ZnInSbSe in R3m | HSE06+D3 (remark: without spin-orbit coupling) | calculated Eg 0.22 eV